First-principles data

We ran r²SCAN on monoclinic ZnAu3Ca3 (C2/m, No. 12) and found that its mean Bader basin volume (Ca) is 14.8 Å³, its mean Bader basin volume (Au) is 34.6 Å³ and its mean Bader basin volume (Zn) is 18.4 Å³. When Sc5CuAl4 (P4/mmm) is calculated with r²SCAN, the mean Bader basin volume (Sc) is 12.5 Å³, the mean Bader basin volume (Cu) is 21.6 Å³ and the mean Bader basin volume (Al) is 26.2 Å³. We ran r²SCAN on monoclinic Hg7Ag2P8Br6 (C2/m, No. 12) and found that its mean Bader basin volume (Ag) is 20.0 Å³, its mean Bader basin volume (Hg) is 24.9 Å³, its mean Bader basin volume (P) is 19.5 Å³ and its mean Bader basin volume (Br) is 33.5 Å³. When orthorhombic Ga6AgMg (Cmmm, No. 65) is calculated with r²SCAN, the mean Bader basin volume (Mg) is 6.4 Å³, the mean Bader basin volume (Ag) is 20.5 Å³ and the mean Bader basin volume (Ga) is 19.8 Å³. We ran r2SCAN+rVV10 on triclinic C11H16ClN3O6S2 (P-1, No. 2) and found that its mean Bader basin volume (C) is 9.0 Å³, its mean Bader basin volume (H) is 5.6 Å³, its mean Bader basin volume (O) is 16.6 Å³, its mean Bader basin volume (N) is 14.8 Å³, its mean Bader basin volume (S) is 5.5 Å³ and its mean Bader basin volume (Cl) is 28.6 Å³. We ran r2SCAN+rVV10 on Cs2LiYAt6 (Fm-3m) and found that its mean Bader basin volume (Cs) is 43.8 Å³, its mean Bader basin volume (Li) is 4.2 Å³, its mean Bader basin volume (Y) is 16.4 Å³ and its mean Bader basin volume (At) is 57.5 Å³. We ran r²SCAN on Y3O2(SeO3)2Cl (Pnma) and found that its mean Bader basin volume (Y) is 12.6 Å³, its mean Bader basin volume (Se) is 17.5 Å³, its mean Bader basin volume (Cl) is 27.5 Å³ and its mean Bader basin volume (O) is 14.4 Å³. We ran r²SCAN on tetragonal Pd9MnSb2 (P4/mmm, No. 123) and found that its mean Bader basin volume (Mn) is 11.3 Å³, its mean Bader basin volume (Pd) is 16.0 Å³ and its mean Bader basin volume (Sb) is 16.9 Å³. When GdLiCs2Cl6 elpasolite is calculated with r2SCAN+rVV10, the mean Bader basin volume (Cs) is 36.6 Å³, the mean Bader basin volume (Li) is 3.7 Å³, the mean Bader basin volume (Gd) is 15.8 Å³ and the mean Bader basin volume (Cl) is 31.9 Å³. We ran r²SCAN on tetragonal GaIn4Y5 (P4/mmm, No. 123) and found that its mean Bader basin volume (Y) is 18.3 Å³, its mean Bader basin volume (In) is 33.9 Å³ and its mean Bader basin volume (Ga) is 29.5 Å³. When UNpO4 (R-3m) is calculated with r2SCAN+U, the mean Bader basin volume (U) is 16.0 Å³, the mean Bader basin volume (Np) is 15.7 Å³ and the mean Bader basin volume (O) is 12.4 Å³. When monoclinic VP5O15 (Pc, No. 7) is calculated with r2SCAN+rVV10, the mean Bader basin volume (V) is 6.8 Å³, the mean Bader basin volume (P) is 2.9 Å³ and the mean Bader basin volume (O) is 15.7 Å³.